## the gas-phase ion-pair formation e⁻ + Rh(hfac)(CO) → Rh(hfac)⁻ + CO⁺ + e⁻, hfac: hexafluoroacetylacetonato
B2GP-PLYP-D3(BJ)//ωB97X-D3(BJ) results
remark: not checked against measurements
thermochemical threshold energy at 0 K: 14.86 eV

## gas-phase dissociative ionization e⁻ + SnCl2(NEtMe) → SnCl2 + NEtMe⁺ (rearranged) + 2 e⁻
ωB97M-V//ωB97X-D3(BJ) results
remark: not checked against measurements
thermochemical threshold energy at 0 K: 6.22 eV

## gas-phase dissociative ionization e⁻ + MoO2Cl(NEtMe) → MoO2(NEtMe)⁺ + Cl + 2 e⁻
B2GP-PLYP-D3(BJ)//ωB97X-D3(BJ) results
remark: not checked against measurements
thermochemical threshold energy at 0 K: 12.08 eV

## loss of Cl⁻ from WCl<sub>4</sub>Br on gas-phase electron attachment to leave neutral WCl<sub>3</sub>Br
PBE0-D3(BJ)//ωB97X-D3(BJ) results
remark: not checked against measurements
thermochemical threshold energy at 0 K: -0.75 eV

## electron-attachment-induced NH<sub>2</sub> loss from gas-phase Ir(NH<sub>2</sub>)<sub>2</sub> giving Ir(NH<sub>2</sub>)⁻
CCSD(T)//ωB97X-D3(BJ) results
remark: not checked against measurements
thermochemical threshold energy at 0 K: 2.62 eV

## Cl-atom loss on electron ionization of gaseous Si(SiCl<sub>3</sub>)Cl<sub>2</sub> (products: Si(SiCl<sub>3</sub>)Cl⁺ + Cl + 2 e⁻)
PBE0-D3(BJ)//ωB97X-D3(BJ) results
remark: not checked against measurements
thermochemical threshold energy at 0 K: 11.96 eV

## gas-phase dissociative ionization e⁻ + SiCl2(OtBu) → SiCl(OtBu)⁺ + Cl + 2 e⁻
ωB97M-V//ωB97X-D3(BJ) results
remark: not checked against measurements
thermochemical threshold energy at 0 K: 11.37 eV

## appearance of H⁺ from gaseous SiHFCl<sub>2</sub> under electron impact (co-products: SiFCl<sub>2</sub> + 2 e⁻)
r2SCAN-D4//ωB97X-D3(BJ) results
remark: not checked against measurements
thermochemical threshold energy at 0 K: 17.40 eV

## the gas-phase dissociative ionization e⁻ + AcOtBu → (CH3)3COC(O)CH2 + H⁺ + 2 e⁻, parent molecule: tert-butyl acetate
PBE0-D3(BJ)//ωB97X-D3(BJ) results
thermochemical threshold energy at 0 K: 17.68 eV

## gas-phase dissociative ionization e⁻ + SiH3(OEt) → SiH2(OEt) + H⁺ + 2 e⁻
CCSD(T)//ωB97X-D3(BJ) results
remark: not checked against measurements
thermochemical threshold energy at 0 K: 17.54 eV

## gas-phase dissociative ionization e⁻ + BMe2(PH3) → BMe2 + PH3⁺ + 2 e⁻
CCSD(T)//ωB97X-D3(BJ) results
remark: not checked against measurements
thermochemical threshold energy at 0 K: 10.69 eV

## gas-phase ion-pair formation e⁻ + Zr(NH2)2(NMe2)2 → Zr(NH2)2(NMe2)⁺ + NMe2⁻ + e⁻
B2GP-PLYP-D3(BJ)//ωB97X-D3(BJ) results
remark: not checked against measurements
thermochemical threshold energy at 0 K: 8.83 eV

## gas-phase dissociative electron attachment e⁻ + SnF4(NCMe) → SnF3(NCMe) + F⁻, NCMe: acetonitrile
B2GP-PLYP-D3(BJ)//ωB97X-D3(BJ) results
remark: not checked against measurements
thermochemical threshold energy at 0 K: 1.41 eV

## the gas-phase dissociative electron attachment e⁻ + Ta(NEt)H3 → Ta(NEt)H2 + H⁻
B2GP-PLYP-D3(BJ)//ωB97X-D3(BJ) results
remark: not checked against measurements
thermochemical threshold energy at 0 K: 2.88 eV

## gas-phase ion-pair formation e⁻ + AcOMe → CH3CO⁺ + OCH3⁻ + e⁻, parent molecule: methyl acetate
r2SCAN-D4//ωB97X-D3(BJ) results
remark: not checked against measurements
thermochemical threshold energy at 0 K: 9.69 eV

## gas-phase dissociative ionization e⁻ + Hf(NMe2)3(OiPr) → Hf(NMe2)2(OiPr) + NMe2⁺ + 2 e⁻
PBE0-D3(BJ)//ωB97X-D3(BJ) results
remark: not checked against measurements; a ground state's spin is unsure; the ion is taken intact, though it has a lower isomer
thermochemical threshold energy at 0 K: 12.59 eV